Calculations on Ti migration along the hcp Ru (11-24)[1-100] symmetric tilt GB with DFT-r2SCAN (remark: this method missed its lab check) yield a vacancy-mediated migration barrier of substitutional Ti on Ru sites along [1-100], as an Ti–vacancy pair of 2.20 eV, a vacancy-mediated migration barrier of substitutional Ti on Ru sites along [22-4-3], as an Ti–vacancy pair of 2.23 eV, an Em of the Ti interstitial/interstitialcy along [1-100] of 1.75 eV and an Em of the Ti interstitial/interstitialcy along [22-4-3] of 1.62 eV.
Calculations on the 24 Ga atoms in amorphous GaZnO_x (Ga/Zn = 1/2) (defect-free, melt-quenched sample 4) with HSE06 on r²SCAN geometries (remark: such values missed their lab check; a learned potential made the glass) yield an absolute gallium-71 quadrupolar coupling C_Q averaged over all gallium atoms of 15.1 MHz, a magnitude of the ⁷¹Ga quadrupole coupling constant C_Q averaged over the 19 atoms with 4 O nearest neighbors of 15.5 MHz and a magnitude of the ⁷¹Ga quadrupole coupling constant C_Q averaged over the 5 atoms with 5 O nearest neighbors of 13.3 MHz.
Calculations on the reaction O-H* + Ta(NMe2)5 → O-Ta(NMe2)4* + HNMe2 (first ligand exchange) on hydroxylated anatase TiO2(001) surface with a terminal OH density of 4.7 nm⁻² (1.28 nm² supercell) with RPBE//r²SCAN+rVV10 (remark: not checked against measurements; charge probably enters the slab's conduction band, so it's sensitive to the k-mesh and method) yield an E_ads before reaction (negative = bound) of 0.53 eV.
With LAK ΔSCF on r²SCAN geometries, we obtain for a Ga atom (neighbours O at 1.79, 1.80, 1.88 and 1.90 Å; nearest metal Ga at 3.12 Å; 2.42 Å from the defect) at interstitial H (charge +1; as a hydroxyl; nearest metals Ga at 2.4 Å, Ga at 2.5 Å, Zn at 2.9 Å, In at 3.1 Å and Ga at 3.2 Å) in amorphous In-Ga-Zn oxide (In:Ga:Zn = 1:2:1) (remark: not checked against measurements; a learned potential made the glass; without the cell's charged background, about 0.2 eV higher per unit of positive charge) a Ga 2p BE shift vs. mean Ga BE of the defect-free film of 0.33 eV.
Calculations on the reaction Zr(dmae)* + F* + Hdmae(g) → Zr(dmae)2* + HF(g) (dmae = 2-dimethylaminoethoxide) at a top Zr atom (originally bonded to 6 F; already out on the surface, 6.4 Å from its lattice site) on fluorinated m-ZrO2(-111), F areal density 18.0 × 10¹⁴ cm⁻² (after surface restructuring, in a cell of 1.33 nm²) with rev-vdW-DF2//r²SCAN+rVV10 (remark: not checked against measurements; includes a rearrangement of the surface; the surface has many rebuilt forms, and lower ones may exist; the surface is metastable, as it has a lower form) yield a ΔE_rxn for the ligand-uptake step of -0.64 eV.
Calculations on layered hexagonal (held flat) GaN with Ca on 8.33% of the cation sites and Nb on 4.17% of the cation sites (stress-free, one quasi-random Ga42Ca4Nb2N48 cell) with DFT-PBEsol (remark: not checked against measurements) yield a unit-cell parameter a of 3.380 Å and a cell length c of 4.683 Å.
Calculations on an O atom (bonded to 3 Ga; 2.37 Å from the defect) at an O vacancy holding two H (charge 0; as two H on metals; the missing O was bonded to 3 Ga; nearest metals Ga at 1.6 Å, Ga at 2.0 Å, Ga at 2.1 Å, Ga at 3.0 Å and Ga at 3.6 Å) in Ga2O3 in the amorphous phase with DFT-r2SCAN (remark: not checked against measurements; a learned potential made the glass; with the core hole its sign may differ) yield an initial-state O 1s core-level shift (CLS) from the mean O binding energy in the defect-free film of 0.15 eV and an initial-state oxygen 1s core-electron binding energy minus that of the same atom without the defect of -0.23 eV.
With rev-vdW-DF2, we obtain for the reaction MoHCp(CO)3* → MoCp(CO)3* + H* on Mo(110) precovered with 11.4 O per nm² (supercell area of 1.75 nm²) (remark: this method missed its lab check on clean surfaces' barriers; the layer has a lower arrangement that the search missed) an ETS relative to the gas-phase reactant of -2.25 eV and a ΔETS relative to the clean surface (gas-phase reference for both) of 3.21 eV.
With r²SCAN+rVV10//rev-vdW-DF2, we obtain for the reaction Sc(CH3C(O)CHC(CH2)O)* → Sc* + CH3C(O)CHC(CH2)O* on Sc/Si-terminated ScSi(010) (axes c < a < b) (remark: the same calculation in rev-vdW-DF2 missed its lab check; the saddle has no imaginary mode on a rigid slab) an activation energy (Ea) relative to the adsorbed reactant state of 1.96 eV.
With DFT-HSE06, we obtain for nitrogen on the oxygen site near the interface of a-HfO2 on a-InGaZn4O7 (2.8 Å from interface 2 in a-HfO2, coordinated by 3 Hf and 1 Zn) (remark: one site in one model; includes a wider rearrangement of the stack; not converged with the cell's size; this method missed its lab check) an ε(+5/+2) − E_VBM, a-InGaZn4O7 of 1.87 eV, an E_CBM(a-InGaZn4O7) − ε(+5/+2) of 0.60 eV, an ε(+5/+2) − E_VBM, a-HfO2 of 1.81 eV, an E_CBM(a-HfO2) − ε(+5/+2) of 3.75 eV, an ε(+2/+1) − E_VBM, a-InGaZn4O7 of 1.95 eV and an E_CBM(a-InGaZn4O7) − ε(+2/+1) of 0.52 eV.
Calculations on a Hf atom occupying a La lattice site next to a vacant O site in A-La2O3 (charge 0, spin 1/2, on the O site with 4 La at a mean 2.39 Å, about Cs symmetry, nucleus: La with 6 O at 2.37 to 2.79 Å, with the most spin, mean of 2 alike) with r²SCAN on HSE06 geometries (remark: hardly checked against measurements for such a metal; this charge is never the stable one; the orbital term is left out, and may be large; the isotropic part lacks core polarization) yield an isotropic part of the ¹³⁹La hyperfine tensor of 42.2 MHz and an anisotropic HF constant b of ¹³⁹La (defined by A∥ = a + 2b) of -6.24 MHz.
Calculations on substitutional N on an O site with added F near the amorphous SiO2/amorphous InGaZnO4 interface (in the amorphous InGaZnO4, 3.0 Å away from interface 1) with DFT-r2SCAN (remark: one site in one model; includes a wider rearrangement of the stack; an unsure charge correction; its depth differs with its charge; not checked against measurements) yield a F binding energy with EF at the conduction band edge of a-InGaZnO4 (free-atom reference, positive = bound) of 3.87 eV.
Calculations on adsorbed H2 on a bare monoclinic HfO2 (001) surface (molecular adsorption, coverage 0.95 nm⁻²) with r²SCAN+rVV10 (remark: the surface is metastable, as it has a lower form) yield a net charge of the adsorbed species by Bader partitioning of 0.01 e and an E_vac(after adsorption) − E_vac(before adsorption) of -0.16 eV.
With r²SCAN+rVV10, we obtain for a short-circuited metal-insulator-metal stack (metal: Pt(111), insulator: wurtzite Al0.67Sc0.33N(0001)) (8 cation planes thick, ordered alloy with zigzag chains of the rarer cation, fcc Pt strained to fit the film, abrupt single-domain model, with Ga in place of all the outermost cations at its top interface, polarized toward the top interface) (remark: not checked against measurements) an out-of-plane polarisation at the film centre normalised to the bulk value of 101 %.
Calculations on Bi migration by the vacancy mechanism in Ti2AlN [P63/mmc] (on Al's site, paired with a vacancy of Al) with optB86b-vdW on r²SCAN geometries (remark: not checked against measurements) yield a solute–vacancy binding energy (positive = attractive) of 0.47 eV.
With HSE06 on r²SCAN geometries, we obtain for an O atom (bonded to 2 In and 1 Ga; 2.52 Å from the defect) at an O vacancy holding two H (charge +2; as one H on metal and a hydroxyl; the missing O was bonded to 4 In; nearest metals In at 2.1 Å, In at 2.5 Å, In at 2.6 Å, In at 3.1 Å and In at 3.7 Å) in amorphous In-Ga-Zn oxide (In:Ga:Zn = 3:1:1) (remark: such values missed their lab check; a learned potential made the glass) a C_Q(¹⁷O) of 5.75 MHz.
Calculations on the reaction CH3N(CH2)CH2CH(CH3)O* → CH3NCH2CH(CH3)O* + CH2* on Al/Cu-terminated θ-CuAl2(101) with r²SCAN+rVV10//rev-vdW-DF2 (remark: not checked against measurements; the surface itself rearranges) yield a reaction energy E_rxn, non-interacting separate adsorbates of -0.51 eV.
Calculations on Mo in place of one Si atom 5.3 Å below the Si-terminated ZrSi2(021) surface (axes c < a < b, Mo relaxes off the site) with rev-vdW-DF2 yield a Mo–Zr nearest-neighbour distance of 2.86 Å.
With BEEF-vdW on rev-vdW-DF2 geometries, we obtain for an ordered monolayer of the carboxylic acid C12H24O3 (R-COOH → RCOO* + ½ H2, R = 11-hydroxyundecyl) on clean RuAl(110) surface (packing density 3.99 molecules/nm², 1 per supercell) (remark: not checked against measurements; r2SCAN+rVV10's magnetism here may be an artefact) a SAM formation energy per molecule vs the unfunctionalized surface and gas-phase precursor (negative if exothermic) of -1.75 eV and a substrate workfunction (WF) before SAM deposition of 4.91 eV.
With DFT-r2SCAN, we obtain for a free-standing 1.22 nm thick (101) film of Al3Zr [I4/mmm] (D023 structure, 25 atomic layers, both faces Al-terminated and cut 0.49 Å above the next Al layer, 300 K, current along [1-1-1]) (remark: not checked against measurements) a ballistic conductance per unit width at E − EF = -0.2 eV of 4.54 G₀/nm, a ballistic conductance per unit width at E − EF = -0.1 eV of 4.62 G₀/nm, a ballistic conductance per unit width at E − EF = +0.1 eV of 4.00 G₀/nm and a ballistic conductance per unit width at E − EF = +0.2 eV of 4.05 G₀/nm.
With DFT-r2SCAN, we obtain for an O atom (bonded to 2 In and 1 Ga; 3.53 Å from the defect) at an O vacancy holding two H (charge 0; as one H on metal and a hydroxyl; the missing O was bonded to 3 In; nearest metals In at 2.0 Å, In at 2.2 Å, In at 2.3 Å, Zn at 3.0 Å and In at 3.2 Å) in InGaZnO4 in the amorphous phase (remark: not checked against measurements; a learned potential made the glass; includes a lasting rearrangement of the glass; with the core hole its sign may differ) an initial-state O 1s core-level shift (CLS) from the mean O binding energy in the defect-free film of 0.07 eV and an initial-state oxygen 1s core-electron binding energy minus that of the same atom without the defect of 0.46 eV.
With DD-PBE0 on HSE06 geometries, we obtain for a Hf atom occupying an Al lattice site next to a vacant Al site in theta-Al2O3 [C2/m] (charge -1, spin 1/2, on the Al site with 4 O at a mean 1.77 Å and the Al site with 6 O at a mean 1.93 Å, about Cs symmetry, nucleus: Al with 4 O at 1.75 to 1.79 Å, 4.33 Å from the atom with the most spin, mean of 2 alike) an aluminum-27 nuclear quadrupole coupling eQV_zz/h of 5.52 MHz and an integrated spin magnetization in the atom's Voronoi volume of 0.000 electrons.
With r²SCAN+rVV10, we obtain for an α-In2Se3-structured In2O3 single layer (lowest form kept from a search in a 2×1 cell, on the polar form's lattice, space group P-3m1) (remark: not checked against measurements; the polar form has no barrier to reversal; only roughly relaxed, and may have returned to the polar or another known form) a ΔE_tot w.r.t. the polar polymorph of -364.00 meV per 5-atom cell, a magnitude of the vacuum-level offset between its two sides of 0.01 V and a separation of the two outermost atomic planes of 4.39 Å.
Calculations on the reaction Sr-O + NH3 → Sr-NH2 + H-O of one molecule with one Sr-O bond in SrTiO3 glass (at one 2.54 Å bond picked for a low transition state, with the attacked Sr bonded to 6 O, and the leaving O to 1 Ti and 3 Sr at angles of 98°, 109° and 133° to the bond, in the product) with r²SCAN+rVV10 (remark: a learned potential made the glass; other bonds change too; the attacked bond doesn't fully break) yield a separation between the Sr under attack and the departing O of 2.70 Å, an internuclear distance r between the attacked strontium and the nitrogen of the attacking molecule of 2.74 Å, a distance between the N of the molecule and the transferred H of 1.73 Å and an O···H distance (leaving atom to transferred atom) of 1.01 Å.
Calculations on a Ga atom (bonded to 5 O; to 6 O without the defect; 3.60 Å from the defect) at interstitial H (charge -1; as H on metal; nearest metals In at 1.7 Å, In at 2.3 Å, Ga at 3.0 Å, In at 3.1 Å and Ga at 3.1 Å) in amorphous InGaO_x (In/Ga = 1/2) with LAK on r²SCAN geometries (remark: such values missed their lab check; a learned potential made the glass; usually not the lowest form at this charge) yield a gallium-71 quadrupolar coupling C_Q of 15.5 MHz.
With optB86b-vdW, we obtain for a bilayer of MoSiGeN4 (N-Ge-N-Mo-N-Si-N from the bottom) on MoSiGeN4 (N-Si-N-Mo-N-Ge-N from the bottom) in AbBcBbA BcCaCcB stacking (stacking sequence read from the bottom up, capital letters denote anions) (remark: not checked against measurements) a vertical distance between the nearest atomic planes of adjacent layers of 2.872 Å, a change in electrostatic potential from the bottom vacuum to the top vacuum of 83.6 mV, a frequency of the shearing vibration between rigid layers of 16.7 1/cm, a rigid-layer compressional mode frequency of 29.8 1/cm and an average electrostatic potential at the top-layer atoms relative to the bottom-layer atoms of 82.4 mV.
With transition-state theory on RPBE//r²SCAN+rVV10, we obtain for the etch step (*N)2(*NH)Si(OCH3) + HCl(g) → (*N)2(*NH)SiCl + CH3OH(g) (HCl replacing OCH3) on β-Si3N4(0001) slab capped with 6.0 NH2/nm² and 6.0 NH/nm² (cell area 1.50 nm²) (remark: r2SCAN+rVV10 missed its lab check on barriers; a higher saddle may lie on the way; the saddle may be that of another motion) a log10 of the reaction rate per free site in s⁻¹ from the gas phase at 1 Torr and 250 °C of -10.7 and a log10 of the reaction rate per free site in s⁻¹ from the gas phase at 1 Torr and 600 °C of -5.0.
Calculations on one H2O molecule in amorphous GeSe2 (at one cell's lowest site, centred 3.13 Å from the nearest atom of the undisturbed glass, closest contact H to Se 2.61 Å) with r²SCAN on r²SCAN+rVV10 geometries (remark: not checked against measurements; a learned potential made the glass) yield an E(host + dissolved gas) − E(host) − E(free gas) of -0.38 eV.
Calculations on an interstitial Mo atom in amorphous hydrogenated silicon nitride, a-SiN:H, containing 20 at.% H (in charge state +1, EF = (E_VBM + E_CBM)/2, averaged over the most favourable site per cell) with r²SCAN+rVV10 on r²SCAN geometries (remark: not checked against measurements; the glass is a bond-switching model) yield a solution energy referenced to bulk Mo of 2.35 eV and an E_sol (ref. free Mo atom) of -3.64 eV.
Calculations on La-doped tetragonal HfO2 (P42/nmc) with 12.5% cation-site substitution and 3.12% of O sites vacant for charge compensation, the dopants filling adjacent cation planes one by one normal to the polar-phase a axis (variable-cell relaxation to zero stress, Hf28La4O62 supercell) with HSE06 on r²SCAN+rVV10 geometries (remark: not checked against measurements; the tetragonal cell is distorted, and is tetragonal only on average) yield a HOMO offset relative to the polar orthorhombic Pca2_1 phase, with levels aligned at the anions of -0.07 eV and a conduction-band-minimum shift from the polar Pca21 phase's value, anion-aligned of 0.44 eV.
With r²SCAN+rVV10, we obtain for a bilayer of GaSe-type GaInS2 (S-In-Ga-S from the bottom) on GaSe-type GaInS2 (S-Ga-In-S from the bottom) with its upper layer shifted 5/12 of the cell's long diagonal from AbbA AccA stacking (sites lettered from the bottom, anions in capitals, AbbA BaaB is at 1/3) (remark: not checked against measurements) an E_rel vs. AbbA BaaB stacking of 8.45 meV per unit cell and a vertical distance between the nearest atomic planes of adjacent layers of 3.153 Å.
Calculations on the product complex of the gas-phase ligand exchange Hf(CH3)I3 + Al(CH3)3 → Hf(CH3)2I2 + Al(CH3)2I (singlet) with ωB97M-V//ωB97X-D3(BJ) (remark: not checked against measurements) yield a H − H(separated reactants) at 298 K of -59.1 kJ/mol.